With ωB97M-V//ωB97X-D3(BJ), we obtain for gaseous RhMe2 (name: dimethylrhodium) (remark: not checked against measurements) a vertical ionization energy of 8.08 eV, a vertical EA of 0.73 eV, an adiabatic electron affinity of 0.83 eV and a vertical detachment energy of the anion of 0.80 eV.
With PBE0-D3(BJ)//ωB97X-D3(BJ), we obtain for gaseous FeCl3 (name: iron trichloride) (remark: not checked against measurements) a vertical ionization energy of 11.15 eV, a vertical EA of 3.75 eV, an adiabatic electron affinity of 3.97 eV and a vertical detachment energy of the anion of 4.24 eV.
With PBE0-D3(BJ)//ωB97X-D3(BJ), we obtain for gaseous SiEt (name: ethylsilicon) (remark: not checked against measurements) a vertical ionization energy of 7.10 eV, an adiabatic IP of 6.81 eV, a vertical EA of 0.89 eV and a vertical detachment energy of the anion of 1.02 eV.
With PBE0-D3(BJ)//ωB97X-D3(BJ), we obtain for gaseous ReO2F2 (name: difluorodioxorhenium) (remark: not checked against measurements) a vertical ionization energy of 10.25 eV, an adiabatic IP of 9.31 eV, a vertical EA of 2.02 eV, an adiabatic electron affinity of 2.55 eV and a vertical detachment energy of the anion of 3.44 eV.
With CCSD(T)//ωB97X-D3(BJ), we obtain for gaseous RuBr3 (name: ruthenium tribromide) (remark: not checked against measurements) a vertical ionization energy of 9.13 eV, a vertical EA of 3.17 eV, an adiabatic electron affinity of 3.86 eV and a vertical detachment energy of the anion of 4.14 eV.
With CCSD(T)//ωB97X-D3(BJ), we obtain for gaseous Me2SO2 (name: dimethyl sulfone) a vertical ionization energy of 10.96 eV and an adiabatic IP of 10.65 eV.
With B2GP-PLYP-D3(BJ)//ωB97X-D3(BJ), we obtain for gaseous MoCl(OEt) (name: chloro(ethoxo)molybdenum) (remark: not checked against measurements) a vertical ionization energy of 7.69 eV, an adiabatic IP of 7.17 eV, an adiabatic electron affinity of 1.40 eV and a vertical detachment energy of the anion of 1.96 eV.
With r2SCAN-D4//ωB97X-D3(BJ), we obtain for gaseous TiF4(PH3) (name: tetrafluoro(phosphine)titanium) (remark: not checked against measurements) a vertical ionization energy of 10.97 eV, an ionization energy (adiabatic, cation in loosely held pieces) of 9.50 eV, a vertical EA of 0.39 eV, an AEA to a weakly bound anionic complex of fragments of 1.12 eV and an anion VDE (anion is a weakly bound complex of fragments) of 2.23 eV.
Calculations on gaseous LaCp2 (name: bis(cyclopentadienyl)lanthanum) with ωB97M-V//ωB97X-D3(BJ) (remark: not checked against measurements) yield a vertical ionization energy of 4.50 eV and an adiabatic IP of 4.52 eV.
With PBE0-D3(BJ)//ωB97X-D3(BJ), we obtain for gaseous TeH(NMe2) (name: (dimethylamido)hydridotellurium) (remark: not checked against measurements) a vertical ionization energy of 8.29 eV, an adiabatic IP of 7.37 eV, an AEA to a weakly bound anionic complex of fragments of 0.77 eV and an anion VDE (anion is a weakly bound complex of fragments) of 2.32 eV.
Calculations on gaseous AlH(iBu) (name: hydrido(isobutyl)aluminium) with PBE0-D3(BJ)//ωB97X-D3(BJ) (remark: not checked against measurements) yield a vertical ionization energy of 7.15 eV, a vertical EA of 0.52 eV, an adiabatic electron affinity of 0.93 eV and a vertical detachment energy of the anion of 1.19 eV.
Calculations on gaseous SnMe3(tBu) (name: (tert-butyl)trimethyltin) with PBE0-D3(BJ)//ωB97X-D3(BJ) (remark: not checked against measurements) yield a vertical ionization energy of 8.30 eV and an adiabatic IP of 7.41 eV.
With ωB97M-V//ωB97X-D3(BJ), we obtain for gaseous SnMe3(dmae) (name: (2-dimethylaminoethoxo)trimethyltin) (remark: not checked against measurements) a vertical ionization energy of 8.44 eV and an adiabatic IP of 7.20 eV.
With ωB97M-V//ωB97X-D3(BJ), we obtain for gaseous RuBr(CO)2 (name: bromodicarbonylruthenium) (remark: not checked against measurements) a vertical ionization energy of 9.29 eV, an adiabatic IP of 8.58 eV, a vertical EA of 2.38 eV and a vertical detachment energy of the anion of 2.81 eV.
With B2GP-PLYP-D3(BJ)//ωB97X-D3(BJ), we obtain for gaseous AlMe(NCO) (name: (isocyanato)(methyl)aluminium) (remark: not checked against measurements) a vertical ionization energy of 7.70 eV, an adiabatic IP of 6.79 eV, a vertical EA of 1.09 eV, an adiabatic electron affinity of 1.49 eV and a vertical detachment energy of the anion of 1.83 eV.
With B2GP-PLYP-D3(BJ)//ωB97X-D3(BJ), we obtain for gaseous PH2(OSiMe3) (name: (trimethylsiloxy)phosphine) (remark: not checked against measurements) a vertical ionization energy of 9.35 eV and an adiabatic IP of 8.22 eV.
With r2SCAN-D4//ωB97X-D3(BJ), we obtain for gaseous MoCl3(NMe2) (name: trichloro(dimethylamido)molybdenum) (remark: not checked against measurements) a vertical ionization energy of 7.48 eV, an adiabatic IP of 7.25 eV, a vertical EA of 1.00 eV, an adiabatic electron affinity of 1.94 eV and a vertical detachment energy of the anion of 2.74 eV.
With r2SCAN-D4//ωB97X-D3(BJ), we obtain for gaseous APTES (name: (3-aminopropyl)triethoxysilane) (remark: this method's mean absolute error is over its lab check's limit) a vertical ionization energy of 8.18 eV.
Calculations on gaseous CoCp(OH2) (name: aqua(cyclopentadienyl)cobalt) with ωB97M-V//ωB97X-D3(BJ) (remark: not checked against measurements) yield a vertical ionization energy of 5.99 eV, an adiabatic IP of 5.86 eV, a vertical EA of 0.06 eV, an adiabatic EA with rearrangement of the anion of 1.36 eV and a VDE of the rearranged anion of 1.51 eV.
Calculations on gaseous NbO2Br (name: bromodioxoniobium) with ωB97M-V//ωB97X-D3(BJ) (remark: not checked against measurements) yield a vertical ionization energy of 11.09 eV, an adiabatic IP of 10.67 eV, a vertical EA of 2.28 eV, an adiabatic electron affinity of 2.48 eV and a vertical detachment energy of the anion of 2.65 eV.
With PBE0-D3(BJ)//ωB97X-D3(BJ), we obtain for gaseous MoBr5 (name: molybdenum pentabromide) (remark: not checked against measurements) a vertical ionization energy of 8.77 eV, a vertical EA of 3.45 eV, an adiabatic electron affinity of 4.12 eV and a vertical detachment energy of the anion of 4.13 eV.
With ωB97M-V//ωB97X-D3(BJ), we obtain for gaseous ZrCl3I (name: trichloroiodozirconium) a vertical ionization energy of 10.14 eV.
Calculations on gaseous PtO2 (name: platinum dioxide) with PBE0-D3(BJ)//ωB97X-D3(BJ) (remark: not checked against measurements; the double hybrid and the other functionals disagree) yield a vertical ionization energy of 11.34 eV and a vertical detachment energy of the anion of 3.13 eV.
Calculations on gaseous InMe(nBu) (name: butyl(methyl)indium) with ωB97M-V//ωB97X-D3(BJ) (remark: not checked against measurements) yield a vertical ionization energy of 6.57 eV, an adiabatic IP of 5.52 eV, a vertical EA of 0.78 eV, an adiabatic electron affinity of 1.28 eV and a vertical detachment energy of the anion of 1.49 eV.